Calculated properties

## hexagonal LaSeF(10$\bar{1}$0) deposited on monoclinic ZrO$_{2}$(111)
r2SCAN+rVV10 results
work per unit area to separate the interface into two free surfaces: 0.84 J m⁻²
closest atomic contact across the interface: 2.04 Å
potential step due to the interface dipole: -0.14 eV

## monoclinic Ni$_{3}$Sn$_{4}$(001) deposited on cubic SiC$_{2}$N$_{4}$(110)
r2SCAN+rVV10 results
closest atomic contact across the interface: 2.00 Å
potential step due to the interface dipole: -1.10 eV

## cubic RbCl(100) deposited on B1 MgO(100)
r2SCAN+rVV10 results
work per unit area to separate the interface into two free surfaces: 0.27 J m⁻²
closest atomic contact across the interface: 3.09 Å
potential step due to the interface dipole: -0.18 eV

## B3 AlSb(110)/orthorhombic BiInO$_{3}$(010) heterostructure
r2SCAN+rVV10 with HSE06 band edges results
valence band offset (film relative to the substrate): 2.38 eV

## monoclinic Pb$_{2}$O$_{3}$(100)/orthorhombic P(010) heterostructure
r2SCAN+rVV10 with HSE06 band edges results
valence band offset (film relative to the substrate): -1.46 eV
conduction band offset (film relative to the substrate): 0.14 eV

## SiO$_{2}$(amorphous)/HfO$_{2}$(largely crystalline) with a layer of 75% Y–25% La mixed oxide
r2SCAN with HSE06's opening results
remark: a learned potential made the glass
calculated bandgap (slab calculation): 4.962 eV

## β-Ga1.75In0.25O3/β-Al0.25In0.5Ga1.25O3 grown on β-Ga1.75In0.25O3(001)
a dielectric-dependent hybrid + SOC results
conduction band offset (second layer relative to the first layer): 0.027 eV
calculated E$_{g}$(first layer): 4.739 eV
calculated E$_{g}$(second layer): 4.629 eV

## interfacial Mg_Ge or Mg_Si defect in the Ge/Si(001) heterostructure, impurity sheet density 1.69×10¹⁴ cm⁻²
HSE results
ΔE$_{seg}$ (bulk Si → interface): -0.99 eV
ΔE$_{seg}$ (bulk Ge → interface): 0.07 eV
E(impurity in Ge) − E(impurity in Si): -1.07 eV

## GaAs(110) contacted by V$_{2}$H
r2SCAN with HSE06 band edges results
remark: this method failed its lab check
electron Schottky barrier: 0.26 eV
hole Schottky barrier: 0.97 eV

## tetragonal Pt$_{3}$Ge(112) deposited on cubic NbC(100)
r2SCAN+rVV10 results
work per unit area to separate the interface into two free surfaces: 2.51 J m⁻²
closest atomic contact across the interface: 1.99 Å
CPD: 1.22 eV

## P-4m2 Si3Ge(210) [diamond structure (310)] on P63/mmc SrAgP(10-12)
r2SCAN+rVV10 with HSE06 band edges results
valence band offset (film relative to the substrate): -0.45 eV
conduction band offset (film relative to the substrate): -0.57 eV

## cubic CoSi$_{2}$(111) deposited on orthorhombic ScAlN$_{2}$(110) [wurtzite (10-10)]
r2SCAN+rVV10 results
remark: this method failed a lab check: work of separation
work per unit area to separate the interface into two free surfaces: 1.92 J m⁻²